Simulation summary

[HSE06 hybrid DFT] oxygen vacancy with an added nitrogen atom near the interface of amorphous SiO2 deposited on β-Ga2O3(-201), 1.0 Å into the β-Ga2O3 from interface 1 (remark: one site in one model; a metastable level; the defect moves or rebonds away from this site; includes a wider rearrangement of the stack; this method missed its lab check): transition level above valence band of β-Ga2O3 (+3/+2) = 2.43 eV
[r2SCAN meta-GGA] V_O–2H complex near the a-Al2O3/β-Ga2O3(-201) interface, 3.3 Å into the β-Ga2O3 from interface 1 (remark: one site in one model; the passivant doesn't stay bonded at the defect; includes a wider rearrangement of the stack; its depth differs with its charge; the same calculation in HSE06 missed its lab check): transition level above valence band of β-Ga2O3 (+4/+2) = 0.87 eV